Relaxed structures from a DFT study of the aqueous cleavage of the Ge-O bond of Ge(OH)3-OGe(OH)3 (a cluster model of GeO2) by HF; 6 further explicit waters

They can include metastable forms and fragments. Learned potentials proposed many of the starting structures.

The reactants' complex (1 F, 2 Ge, 19 H and 13 O atoms, singlet), relaxed in B3LYP-D4 in a continuum of water:
35
pbc="F F F"
O -0.291 -2.836 -2.47
Ge -0.8 -1.371 -1.638
O -2.327 -1.757 -0.838
O -0.91 -0.046 -2.809
O 0.381 -0.959 -0.351
Ge 1.677 0.256 -0.275
O 2.854 -0.241 0.933
O 0.996 1.869 0.016
O 2.418 0.218 -1.891
F 0.163 2.129 2.446
O -2.987 0.68 0.321
O 2.249 -2.232 -3.25
O 2.196 0.708 3.353
O -1.383 2.16 -1.279
O -1.606 0.488 2.52
O -0.349 -1.742 2.184
H 0.634 -2.711 -2.813
H -2.686 -0.95 -0.396
H -1.114 0.815 -2.362
H 2.626 0.08 1.853
H 0.699 1.994 0.968
H 3.242 0.728 -1.952
H -0.842 1.229 2.493
H -2.499 1.309 -0.274
H -3.896 1.009 0.386
H 2.363 -1.354 -2.819
H 2.315 -2.055 -4.201
H 1.413 1.262 3.104
H 1.843 0.012 3.928
H -1.562 3.057 -1.599
H -0.504 2.187 -0.825
H -2.178 0.596 1.69
H -1.145 -0.42 2.436
H -0.932 -2.516 2.156
H -0.059 -1.596 1.253

The products' complex (1 F, 2 Ge, 19 H and 13 O atoms, singlet), relaxed in B3LYP-D4 in a continuum of water:
35
pbc="F F F"
O -1.803 -1.411 -2.359
Ge -0.554 -1.678 -1.147
O -1.156 -1.537 0.529
O -0.007 -3.337 -1.368
O 0.855 -0.608 -1.392
Ge 1.743 -0.391 2.155
O 2.543 -0.08 0.612
O 0.792 0.958 2.757
O 0.929 -1.961 2.204
F 3.064 -0.529 3.3
O -3.543 0.544 -1.758
O -1.89 2.469 -0.72
O 2.522 2.607 -0.164
O -1.586 0.954 1.482
O 1.996 -3.836 0.412
O 0.502 2.027 -1.86
H -2.446 -0.686 -2.114
H -1.373 -0.607 0.813
H 0.729 -3.573 -0.741
H 1.95 -0.347 -0.149
H -0.095 1.015 2.305
H 0.091 -1.908 1.666
H 1.708 -3.241 1.139
H 0.635 0.33 -1.641
H -4.131 0.266 -1.038
H -2.119 3.41 -0.681
H -1.014 2.409 -1.185
H 2.604 1.698 0.206
H 2.239 3.156 0.583
H -2.369 1.034 2.047
H -1.721 1.592 0.731
H 1.98 -4.728 0.792
H -3.011 1.287 -1.381
H 1.248 2.343 -1.281
H 0.691 2.358 -2.752

An intermediate (1 F, 2 Ge, 19 H and 13 O atoms, singlet), relaxed in B3LYP-D4 in a continuum of water:
35
pbc="F F F"
O -2.575 0.103 1.724
Ge -1.098 -0.753 1.286
O 0.262 0.073 2.111
O -1.32 -2.397 1.933
O -0.81 -0.778 -0.451
Ge -0.239 -2.216 -1.522
O -1.918 -2.731 -1.927
O 0.633 -1.04 -2.591
O 0.63 -2.953 -0.096
F 0.379 -3.623 -2.582
O -2.288 2.691 0.893
O -1.286 1.666 -1.505
O 2.416 -1.165 0.983
O 1.015 2.527 -0.848
O 0.364 2.72 1.664
O 2.443 0.48 -1.233
H -2.547 1.058 1.461
H 1.125 -0.314 1.811
H -0.692 -2.983 1.465
H -2.544 -2.14 -1.479
H 1.037 -1.516 -3.334
H 1.891 -1.92 0.619
H 1.012 -3.812 -0.342
H -2.89 3.406 1.152
H -1.405 2.918 1.265
H -1.165 0.728 -1.201
H -1.817 2.08 -0.789
H 2.553 -0.046 -0.407
H 3.163 -1.552 1.463
H 0.864 3.215 2.33
H 0.082 2.218 -1.19
H 0.877 2.668 0.145
H 0.375 1.763 1.94
H 1.643 1.698 -0.967
H 1.829 -0.072 -1.781

An intermediate (1 F, 2 Ge, 19 H and 13 O atoms, singlet), relaxed in B3LYP-D4 in a continuum of water:
35
pbc="F F F"
O -1.237 -2.343 1.968
Ge -1.105 -0.689 1.369
O -2.653 0.081 1.644
O 0.189 0.252 2.137
O -0.718 -0.792 -0.401
Ge -0.054 -2.336 -1.485
O -1.732 -2.824 -1.852
O 0.786 -1.114 -2.497
O 0.736 -2.9 0.04
F 0.599 -3.748 -2.451
O -2.491 2.556 0.59
O 0.04 2.925 1.527
O 2.401 -1.018 1.23
O 1.084 2.702 -1.064
O -1.21 1.362 -1.574
O 2.659 0.454 -1.141
H -0.556 -2.887 1.519
H -2.677 1.016 1.3
H 1.076 -0.136 1.903
H -2.362 -2.217 -1.43
H 1.222 -1.55 -3.247
H 1.927 -1.79 0.84
H 1.148 -3.771 -0.089
H -3.15 3.256 0.715
H -1.647 2.881 0.991
H 0.156 1.997 1.845
H 0.325 3.499 2.254
H 2.696 0.006 -0.268
H 3.079 -1.383 1.818
H -0.362 1.88 -1.49
H 0.838 2.87 -0.128
H -1.821 1.819 -0.952
H -0.921 0.104 -0.933
H 1.709 1.935 -1.034
H 2.028 -0.098 -1.655
